CuAg in Pmma, no. 51
functional: DFT (r2SCAN)
mean atomic volume: 14.5 Å3/atom

SnSiGe2 in Pmm2, neutral Ge vacancy (site 3 of 6), 32-atom cell
functional: SCAN
calculated energy of the lowest unoccupied state relative to the highest occupied state: 0.000 eV

sinoite (Si2N2O), niobium at the silicon position, site fraction 1/16
functional: hybrid DFT (HSE06)
a: 9.013 angstrom
lattice parameter b: 5.530 angstrom
cell parameter along the c axis: 4.893 angstrom
⟨d⟩ from the doped site to its 4 NNs: 1.953 angstrom
ΔV_atom/V_atom: 2.557 %

ZrS2Br2, antimony at the sulfur position (site 1 of 2) in a sheet, with 25% antimony
functional: DFT (LDA)
remark: doubtful
CBM depth below vacuum: 5.48 eV

Au3Sn2Bi in P2_1/m, no. 11
functional: DFT (PBEsol)
mean atomic volume: 23.3 Å3/atom

TiTa2Mo in Immm
functional: PET-MAD-S 1.6 (machine-learned potential)
formation enthalpy: -0.11 eV/atom

CoNiCu2 in P-6m2, no. 187
functional: DFT (PBEsol)
mean density of states in a window of roughly ±0.4 eV centred on EF: 1.057 states/eV per atom
degree of spin polarisation around EF: -37.80 %
highest spin moment of any atom: 1.615 Bohr magnetons

NbCoSi in P-62m, no. 189
functional: DFT (r2SCAN)
ρ_calc: 7.520 g cm⁻³
average nearest-neighbor distance: 2.434 angstrom
a: 6.155 angstrom
cell parameter along the c axis: 3.633 angstrom
Co–neighbour distance averaged over the 12 closest atoms: 2.645 angstrom

Co3NiSi2 in Pmn2_1, no. 31, neutral nickel-on-silicon antisite (next to 8 Co and 2 Ni), 24 atoms per supercell
functional: SOGGA
mean density of states in a window of roughly ±0.4 eV centred on EF: 0.968 states/eV per atom
degree of spin polarisation around EF: -30.21 %
cell spin magnetic moment: 8.916 Bohr magnetons
highest spin moment of any atom: 0.869 Bohr magnetons

Co4Pt3Pd in P4/mmm, no. 123, iridium at the platinum position (site 1 of 2), with 8.33% iridium
functional: DFT (r2SCAN)
mean density of states in a window of roughly ±0.4 eV centred on EF: 0.878 states/eV per atom
degree of spin polarisation around EF: -63.78 %
cell spin magnetic moment: 38.81 Bohr magnetons
highest spin moment of any atom: 2.117 Bohr magnetons

Rh2Si in Pnma, no. 62, gallium at the silicon position, site fraction 1/8
functional: DFT (PBEsol)
mean density of states in a window of roughly ±0.4 eV centred on EF: 0.663 states/eV per atom

Pb5CdS6 in P-3m1, no. 164, (10-10) surface plane, 7.1 Å thick layer
functional: PET-MAD-S 1.6 (machine-learned potential)
surface energy γ: 0.40 J/m^2